formula & system & theory & remark & ⟨r(Ru–O_carboxyl)⟩ [angstrom] & d_mean(Ru–OH_alc) [angstrom] & average Ru–O distance to the coordinated water molecules [angstrom] & number of hydrogen bonds accepted from the solute by outer-shell water molecules & no. of H-bonds accepted from outer H₂O \\
\hline
Ru(C6H5O7)(H2O)3⁻ (aq) & octahedral, singlet, ligand bound by 1 alcohol OH and 2 carboxyl O, protonated at coordinated alcohol O; ligand, in any protonation state: citrate & B3LYP-D4/C-PCM with 12 explicit outer waters & a structure keeps a stray imaginary mode & 2.078 & 2.092 & 2.169 & 6 & 10 \\